DFT-r2SCAN run on Ga8As5SeSb2 (P1), close pair (remark: doubtful: the reference from which the result counts may be unsound) finished: E(pair) − E(isolated defects) = 0.171 eV
r²SCAN+D3(BJ)-ATM run on hexagonal RaThN2 (P63/mmc), V(N)^{0}, 32-atom supercell finished: calculated HOMO-LUMO energy gap ΔEHL = 0.000 eV
DFT-r2SCAN run on stannite Cu2CdGeSe4 (I-42m), Bi substituting for Cd, 1 in 5 finished: net spin magnetization integrated over the cell = 0.926 μ_B, maximum site-projected spin moment = 0.208 μ_B
PET-OMat-S (machine-learned potential) run on hexagonal MgIn2As2 (P63/mmc) finished: bulk modulus = 46 GPa
DFT-r2SCAN run on tetragonal LaGa2Al2 (I4/mmm), Ge(Al), Ge doping level: 25% finished: a-axis length = 4.308 Å, unit cell dimension c = 11.06 Å, average nearest-neighbor distance at the 4-coordinate dopant site = 2.654 Å, volume change per atom = 1.216 %
PBEsol+SOC run on tetragonal K2FeGeTe4 (I-42m), V(K)^{0}, 32-atom supercell (remark: doubtful: the moment doesn't fit the electron count, so bands are partly filled on this k-mesh) finished: net spin magnetization integrated over the cell = 16.66 μ_B, maximum site-projected spin moment = 3.278 μ_B, highest atom-resolved orbital moment mL in absolute value = 0.110 μ_B
vdW-DF2 run on MgCr2Te4 (I41/amd), Ti substituting for Cr, 1 in 8 (remark: doubtful: it includes the strain energy of another functional's geometry) finished: substitution energy E_sub = -1.06 eV
DFT-r2SCAN run on cubic Ca3Ni4Si4 (I-43m), Ni(Si)^{0}, 33-atom supercell finished: mean outward displacement of first-shell atoms from the defect site = 0.133 Å, displacement d_max of the most displaced host atom = 0.197 Å
r²SCAN+rVV10 run on rhombohedral Y2Ni2Se (R-3m) finished: density of states within about 0.2 eV of the Fermi energy = 0.638 states/eV per atom, electron spin polarization in an energy window around EF = -32.59 %, maximum site-projected spin moment = 0.360 μ_B
DFT-r2SCAN run on tetragonal SrCaTe4(100) slab (P4/nbm), thickness t = 10.3 Å finished: calculated lowest direct band-gap energy E_dir = 1.400 eV
DFT-r2SCAN run on La3Ag2Zn, (110) film, about 11 Å thick ({110} on the underlying cubic axes) finished: calculated E_gap = 0.00 eV
DFT-r2SCAN run on tetragonal Y3RhZn2 (P4/mmm) finished: a-axis length = 3.517 Å, unit cell dimension c = 10.54 Å